{"compound": "rhombohedral Ga2TeS", "space_group": "R-3m", "method": "revTPSS", "remark": "doubtful: it includes the strain energy of another functional's geometry", "heat of formation [eV per atom]": -0.3}
{"compound": "Cu2Nb4O11", "space_group": "C2/m", "method": "GGA-PBEsol", "heat of formation [eV per atom]": -2.2}
{"compound": "trigonal SnSi5C6", "space_group": "P3m1", "method": "GGA-PBE", "heat of formation [eV per atom]": 0.0}
{"compound": "Zn2HgSTe2", "space_group": "P3m1", "method": "RPBE", "heat of formation [eV per atom]": -0.3}
{"compound": "CaCu3Pt4O12", "space_group": "Im-3", "method": "WC", "remark": "doubtful: it includes the strain energy of another functional's geometry", "heat of formation [eV per atom]": -0.9}
{"compound": "rhombohedral YInN2", "space_group": "R-3m", "method": "rev-vdW-DF2", "heat of formation [eV per atom]": -0.9}
{"compound": "cubic Gd3TiC", "space_group": "Pm-3m", "method": "SevenNet-0 (machine-learned potential)", "heat of formation [eV per atom]": 0.1}
{"compound": "orthorhombic CuMgAlAs2", "space_group": "Pmmm", "method": "GGA-PBE", "heat of formation [eV per atom]": 0.0}